{"formula": "amorphous multicomponent oxide with In, Ga and Zn cations in a mole ratio of 1:1:4", "case": "Zn atom (bonded to 4 O; 1.74 Å from the defect) at an O vacancy (charge +2; the missing O was bonded to 1 In, 1 Ga and 2 Zn; nearest metals Zn at 1.7 Å, Zn at 2.1 Å, Ga at 2.3 Å, In at 2.7 Å and Zn at 3.1 Å)", "xc": "r²SCAN", "remark": "not checked against measurements; a learned potential made the glass; without the cell's charged background, about 0.2 eV higher per unit of positive charge; with the core hole its sign may differ", "initial-state ΔBE(Zn 1s) vs. the Zn mean in the defect-free film [eV]": 0.52, "initial-state contribution to the Zn 1s binding energy shift, referenced to the same atom with no defect present [eV]": 0.30}
{"formula": "amorphous multicomponent oxide with In, Ga and Zn cations in a mole ratio of 2:1:1", "case": "Zn atom (bonded to 4 O; 3.90 Å from the defect) at an O vacancy holding two H (charge +2; as one H on metal and a hydroxyl; the missing O was bonded to 1 In, 1 Ga and 2 Zn; nearest metals In at 1.8 Å, Zn at 2.0 Å, Zn at 2.2 Å, Ga at 2.4 Å and Zn at 3.6 Å)", "xc": "r²SCAN", "remark": "not checked against measurements; a learned potential made the glass; without the cell's charged background, about 0.2 eV higher per unit of positive charge; with the core hole its sign may differ", "initial-state ΔBE(Zn 1s) vs. the Zn mean in the defect-free film [eV]": 0.42, "initial-state contribution to the Zn 1s binding energy shift, referenced to the same atom with no defect present [eV]": 0.27}
{"formula": "amorphous In-Ga-Zn oxide (In:Ga:Zn = 5:1:3)", "case": "Zn atom (bonded to 5 O; 3.52 Å from the defect) at an O vacancy (charge +2; the missing O was bonded to 3 In; nearest metals In at 2.1 Å, In at 2.4 Å, In at 2.5 Å, Ga at 3.1 Å and Zn at 3.5 Å)", "xc": "r²SCAN", "remark": "not checked against measurements; a learned potential made the glass; without the cell's charged background, about 0.2 eV higher per unit of positive charge; with the core hole its sign may differ", "initial-state ΔBE(Zn 1s) vs. the Zn mean in the defect-free film [eV]": -0.11, "initial-state contribution to the Zn 1s binding energy shift, referenced to the same atom with no defect present [eV]": 0.01}
{"formula": "amorphous In-Zn oxide (In:Zn = 1:3)", "case": "Zn atom (bonded to 4 O; 3.09 Å from the defect) at an O vacancy holding one H (charge -1; as H on metal; the missing O was bonded to 1 In and 3 Zn; nearest metals In at 1.4 Å, Zn at 1.8 Å, Zn at 2.1 Å, Zn at 2.7 Å and Zn at 3.3 Å)", "xc": "r²SCAN", "remark": "not checked against measurements; a learned potential made the glass; it may ionize in a larger cell; metals trap two of the electrons, and in HSE06 such forms are almost never as stable as charge +1; without the cell's charged background, about 0.2 eV higher per unit of positive charge; with the core hole its sign may differ", "initial-state ΔBE(Zn 1s) vs. the Zn mean in the defect-free film [eV]": -0.40, "initial-state contribution to the Zn 1s binding energy shift, referenced to the same atom with no defect present [eV]": -0.34}
{"formula": "InGaZnO4 in the amorphous phase", "case": "Zn atom (bonded to 4 O; 2.63 Å from the defect) at an O vacancy holding two H (charge +2; as one H on metal and a hydroxyl; the missing O was bonded to 1 In, 1 Ga and 1 Zn; nearest metals Ga at 1.8 Å, In at 2.4 Å, Zn at 2.5 Å, Zn at 3.0 Å and Ga at 3.6 Å)", "xc": "r²SCAN", "remark": "not checked against measurements; a learned potential made the glass; without the cell's charged background, about 0.2 eV higher per unit of positive charge; with the core hole its sign may differ", "initial-state ΔBE(Zn 1s) vs. the Zn mean in the defect-free film [eV]": 0.13, "initial-state contribution to the Zn 1s binding energy shift, referenced to the same atom with no defect present [eV]": 0.12}
{"formula": "amorphous Ga-Zn oxide (Ga:Zn = 1:5)", "case": "Zn atom (bonded to 4 O; 3.64 Å from the defect) at interstitial H (charge -1; as H on metal; nearest metals Zn at 1.6 Å, Zn at 1.7 Å, Zn at 2.2 Å, Zn at 2.8 Å and Zn at 3.2 Å)", "xc": "r²SCAN", "remark": "not checked against measurements; a learned potential made the glass; usually not the lowest form at this charge; includes a lasting rearrangement of the glass; without the cell's charged background, about 0.2 eV higher per unit of positive charge; with the core hole its sign may differ", "initial-state ΔBE(Zn 1s) vs. the Zn mean in the defect-free film [eV]": -0.56, "initial-state contribution to the Zn 1s binding energy shift, referenced to the same atom with no defect present [eV]": -0.27}
{"formula": "amorphous multicomponent oxide with In, Ga and Zn cations in a mole ratio of 2:2:1", "case": "Zn atom (bonded to 5 O; 2.55 Å from the defect) at interstitial H (charge +1; as a hydroxyl; nearest metals Ga at 2.4 Å, Zn at 2.5 Å, Ga at 2.5 Å, Ga at 2.8 Å and In at 2.9 Å)", "xc": "r²SCAN", "remark": "not checked against measurements; a learned potential made the glass; includes a lasting rearrangement of the glass; without the cell's charged background, about 0.2 eV higher per unit of positive charge; with the core hole its sign may differ", "initial-state ΔBE(Zn 1s) vs. the Zn mean in the defect-free film [eV]": -0.24, "initial-state contribution to the Zn 1s binding energy shift, referenced to the same atom with no defect present [eV]": -0.06}
{"formula": "amorphous multicomponent oxide with In, Ga and Zn cations in a mole ratio of 1:3:6", "case": "Zn atom (bonded to 4 O; 2.59 Å from the defect) at interstitial H (charge +1; as a hydroxyl; nearest metals Ga at 2.4 Å, Zn at 2.4 Å, Zn at 2.6 Å, Ga at 3.2 Å and Zn at 3.4 Å)", "xc": "r²SCAN", "remark": "not checked against measurements; a learned potential made the glass; without the cell's charged background, about 0.2 eV higher per unit of positive charge; with the core hole its sign may differ", "initial-state ΔBE(Zn 1s) vs. the Zn mean in the defect-free film [eV]": 0.33, "initial-state contribution to the Zn 1s binding energy shift, referenced to the same atom with no defect present [eV]": 0.20}
{"formula": "amorphous multicomponent oxide with In, Ga and Zn cations in a mole ratio of 1:2:1", "case": "Zn atom (bonded to 5 O; 3.24 Å from the defect) at interstitial H (charge -1; as H on metal; nearest metals Zn at 1.8 Å, In at 1.9 Å, Zn at 2.8 Å, Ga at 3.0 Å and Zn at 3.2 Å)", "xc": "r²SCAN", "remark": "not checked against measurements; a learned potential made the glass; usually not the lowest form at this charge; includes a lasting rearrangement of the glass; without the cell's charged background, about 0.2 eV higher per unit of positive charge; with the core hole its sign may differ", "initial-state ΔBE(Zn 1s) vs. the Zn mean in the defect-free film [eV]": -0.24, "initial-state contribution to the Zn 1s binding energy shift, referenced to the same atom with no defect present [eV]": -0.08}
{"formula": "amorphous indium zinc oxide with an atomic In:Zn ratio of 1:1", "case": "Zn atom (bonded to 4 O; 3.48 Å from the defect) at an O vacancy holding two H (charge 0; as two H on metals; the missing O was bonded to 4 In; nearest metals In at 2.1 Å, In at 2.1 Å, In at 2.3 Å, In at 2.5 Å and In at 3.5 Å)", "xc": "r²SCAN", "remark": "not checked against measurements; a learned potential made the glass; includes a lasting rearrangement of the glass; with the core hole its sign may differ", "initial-state ΔBE(Zn 1s) vs. the Zn mean in the defect-free film [eV]": -0.10, "initial-state contribution to the Zn 1s binding energy shift, referenced to the same atom with no defect present [eV]": 0.22}
{"formula": "amorphous multicomponent oxide with In, Ga and Zn cations in a mole ratio of 1:1:2", "case": "Zn atom (bonded to 4 O; 2.59 Å from the defect) (the higher in shift of 2 such) at interstitial H (charge -1; as a hydroxyl; nearest metals Zn at 2.6 Å, Zn at 2.6 Å, Ga at 2.6 Å, Ga at 2.6 Å and In at 2.9 Å)", "xc": "r²SCAN", "remark": "not checked against measurements; a learned potential made the glass; metals trap two of the electrons, and in HSE06 such forms are almost never as stable as charge +1; includes a lasting rearrangement of the glass; without the cell's charged background, about 0.2 eV higher per unit of positive charge; with the core hole its sign may differ", "initial-state ΔBE(Zn 1s) vs. the Zn mean in the defect-free film [eV]": 0.00, "initial-state contribution to the Zn 1s binding energy shift, referenced to the same atom with no defect present [eV]": -0.02}
{"formula": "amorphous gallium zinc oxide with an atomic Ga:Zn ratio of 1:1", "case": "Zn atom (bonded to 5 O; 3.70 Å from the defect) at an O vacancy holding one H (charge -1; as H on metal; the missing O was bonded to 1 Ga and 3 Zn; nearest metals Ga at 1.5 Å, Zn at 1.7 Å, Zn at 1.8 Å, Zn at 2.0 Å and Ga at 3.3 Å)", "xc": "r²SCAN", "remark": "not checked against measurements; a learned potential made the glass; metals trap two of the electrons, and in HSE06 such forms are almost never as stable as charge +1; without the cell's charged background, about 0.2 eV higher per unit of positive charge; with the core hole its sign may differ", "initial-state ΔBE(Zn 1s) vs. the Zn mean in the defect-free film [eV]": 0.25, "initial-state contribution to the Zn 1s binding energy shift, referenced to the same atom with no defect present [eV]": 0.04}
{"formula": "amorphous In-Ga-Zn oxide (In:Ga:Zn = 3:1:1)", "case": "Zn atom (bonded to 4 O; 3.27 Å from the defect) at an O vacancy holding two H (charge 0; as two H on metals; the missing O was bonded to 3 In and 1 Ga; nearest metals Ga at 1.8 Å, In at 2.3 Å, In at 2.7 Å, In at 2.7 Å and In at 3.4 Å)", "xc": "r²SCAN", "remark": "not checked against measurements; a learned potential made the glass; with the core hole its sign may differ", "initial-state ΔBE(Zn 1s) vs. the Zn mean in the defect-free film [eV]": -0.04, "initial-state contribution to the Zn 1s binding energy shift, referenced to the same atom with no defect present [eV]": 0.08}
{"formula": "amorphous multicomponent oxide with In, Ga and Zn cations in a mole ratio of 1:3:2", "case": "Zn atom (bonded to 6 O; to 4 O without the defect; 3.94 Å from the defect) at an O vacancy (charge 0; the missing O was bonded to 1 In and 2 Ga; nearest metals Ga at 1.5 Å, Ga at 1.6 Å, In at 2.7 Å, Zn at 3.3 Å and In at 3.5 Å)", "xc": "r²SCAN", "remark": "not checked against measurements; a learned potential made the glass; with the core hole its sign may differ", "initial-state ΔBE(Zn 1s) vs. the Zn mean in the defect-free film [eV]": 0.45, "initial-state contribution to the Zn 1s binding energy shift, referenced to the same atom with no defect present [eV]": -0.10}
{"formula": "amorphous multicomponent oxide with In, Ga and Zn cations in a mole ratio of 3:1:2", "case": "Zn atom (neighbours O at 1.85, 1.87 and 1.99 Å; nearest metal Zn at 3.10 Å; 1.89 Å from the defect) at an O vacancy (charge +2; the missing O was bonded to 3 In and 1 Zn; nearest metals Zn at 1.9 Å, In at 2.3 Å, In at 2.4 Å, In at 2.6 Å and In at 3.4 Å)", "xc": "r²SCAN", "remark": "not checked against measurements; a learned potential made the glass; includes a lasting rearrangement of the glass; without the cell's charged background, about 0.2 eV higher per unit of positive charge; with the core hole its sign may differ", "initial-state ΔBE(Zn 1s) vs. the Zn mean in the defect-free film [eV]": 0.87, "initial-state contribution to the Zn 1s binding energy shift, referenced to the same atom with no defect present [eV]": 0.76}
{"formula": "amorphous multicomponent oxide with In, Ga and Zn cations in a mole ratio of 2:1:3", "case": "Zn atom (bonded to 5 O; to 4 O without the defect; 3.95 Å from the defect) at interstitial H (charge +1; as a hydroxyl; nearest metals Zn at 2.3 Å, Zn at 2.4 Å, Ga at 2.5 Å, In at 2.9 Å and In at 2.9 Å)", "xc": "r²SCAN", "remark": "not checked against measurements; a learned potential made the glass; without the cell's charged background, about 0.2 eV higher per unit of positive charge; with the core hole its sign may differ", "initial-state ΔBE(Zn 1s) vs. the Zn mean in the defect-free film [eV]": 0.10, "initial-state contribution to the Zn 1s binding energy shift, referenced to the same atom with no defect present [eV]": -0.16}
{"formula": "amorphous gallium zinc oxide with an atomic Ga:Zn ratio of 2:1", "case": "Zn atom (bonded to 4 O; 3.89 Å from the defect) at an O vacancy holding one H (charge -1; as H on metal; the missing O was bonded to 3 Ga; nearest metals Ga at 1.9 Å, Ga at 1.9 Å, Ga at 2.3 Å, Zn at 3.2 Å and Ga at 3.3 Å)", "xc": "r²SCAN", "remark": "not checked against measurements; a learned potential made the glass; metals trap two of the electrons, and in HSE06 such forms are almost never as stable as charge +1; without the cell's charged background, about 0.2 eV higher per unit of positive charge; with the core hole its sign may differ", "initial-state ΔBE(Zn 1s) vs. the Zn mean in the defect-free film [eV]": 0.04, "initial-state contribution to the Zn 1s binding energy shift, referenced to the same atom with no defect present [eV]": 0.13}
{"formula": "amorphous indium zinc oxide with an atomic In:Zn ratio of 1:5", "case": "Zn atom (bonded to 4 O; 3.35 Å from the defect) at an O vacancy (charge 0; the missing O was bonded to 1 In and 3 Zn; nearest metals Zn at 1.6 Å, Zn at 1.7 Å, In at 2.2 Å, Zn at 2.6 Å and Zn at 3.1 Å)", "xc": "r²SCAN", "remark": "not checked against measurements; a learned potential made the glass; with the core hole its sign may differ", "initial-state ΔBE(Zn 1s) vs. the Zn mean in the defect-free film [eV]": 0.69, "initial-state contribution to the Zn 1s binding energy shift, referenced to the same atom with no defect present [eV]": 0.09}
{"formula": "amorphous multicomponent oxide with In, Ga and Zn cations in a mole ratio of 4:2:3", "case": "Zn atom (bonded to 4 O; to 5 O without the defect; 2.43 Å from the defect) at an O vacancy holding one H (charge +1; as H on metal; the missing O was bonded to 3 In and 1 Zn; nearest metals In at 2.1 Å, In at 2.3 Å, Zn at 2.4 Å, In at 2.7 Å and Zn at 3.1 Å)", "xc": "r²SCAN", "remark": "not checked against measurements; a learned potential made the glass; without the cell's charged background, about 0.2 eV higher per unit of positive charge; with the core hole its sign may differ", "initial-state ΔBE(Zn 1s) vs. the Zn mean in the defect-free film [eV]": 0.54, "initial-state contribution to the Zn 1s binding energy shift, referenced to the same atom with no defect present [eV]": 0.64}
{"formula": "amorphous In-Zn oxide (In:Zn = 1:2)", "case": "Zn atom (bonded to 4 O; 3.77 Å from the defect) at interstitial H (charge +1; as a hydroxyl; nearest metals Zn at 2.5 Å, In at 2.5 Å, In at 2.7 Å, In at 2.7 Å and In at 2.8 Å)", "xc": "r²SCAN", "remark": "not checked against measurements; a learned potential made the glass; without the cell's charged background, about 0.2 eV higher per unit of positive charge; with the core hole its sign may differ", "initial-state ΔBE(Zn 1s) vs. the Zn mean in the defect-free film [eV]": 0.38, "initial-state contribution to the Zn 1s binding energy shift, referenced to the same atom with no defect present [eV]": 0.25}
{"formula": "amorphous In-Ga-Zn oxide (In:Ga:Zn = 5:1:6)", "case": "Zn atom (bonded to 4 O; 3.58 Å from the defect) at an O vacancy holding one H (charge -1; as H on metal; the missing O was bonded to 1 In, 1 Ga and 2 Zn; nearest metals Zn at 2.0 Å, In at 2.1 Å, Zn at 2.3 Å, Ga at 2.4 Å and Zn at 2.9 Å)", "xc": "r²SCAN", "remark": "not checked against measurements; a learned potential made the glass; it may ionize in a larger cell; metals trap two of the electrons, and in HSE06 such forms are almost never as stable as charge +1; without the cell's charged background, about 0.2 eV higher per unit of positive charge; with the core hole its sign may differ", "initial-state ΔBE(Zn 1s) vs. the Zn mean in the defect-free film [eV]": -0.04, "initial-state contribution to the Zn 1s binding energy shift, referenced to the same atom with no defect present [eV]": 0.28}
{"formula": "amorphous Ga-Zn oxide (Ga:Zn = 1:2)", "case": "Zn atom (bonded to 2 O and 1 H; to 4 O without the defect; 1.64 Å from the defect) at interstitial H (charge -1; as H on metal; nearest metals Zn at 1.6 Å, Zn at 1.6 Å, Zn at 2.6 Å, Zn at 2.8 Å and Zn at 3.5 Å)", "xc": "r²SCAN", "remark": "not checked against measurements; a learned potential made the glass; usually not the lowest form at this charge; includes a lasting rearrangement of the glass; without the cell's charged background, about 0.2 eV higher per unit of positive charge; with the core hole its sign may differ", "initial-state ΔBE(Zn 1s) vs. the Zn mean in the defect-free film [eV]": 0.85, "initial-state contribution to the Zn 1s binding energy shift, referenced to the same atom with no defect present [eV]": 0.52}
{"formula": "amorphous gallium zinc oxide with an atomic Ga:Zn ratio of 5:1", "case": "Zn atom (bonded to 4 O; 3.47 Å from the defect) at interstitial H (charge -1; as a hydroxyl; nearest metals Ga at 2.4 Å, Ga at 2.4 Å, Zn at 2.9 Å, Ga at 2.9 Å and Ga at 3.3 Å)", "xc": "r²SCAN", "remark": "not checked against measurements; a learned potential made the glass; metals trap two of the electrons, and in HSE06 such forms are almost never as stable as charge +1; without the cell's charged background, about 0.2 eV higher per unit of positive charge; with the core hole its sign may differ", "initial-state ΔBE(Zn 1s) vs. the Zn mean in the defect-free film [eV]": 0.20, "initial-state contribution to the Zn 1s binding energy shift, referenced to the same atom with no defect present [eV]": 0.11}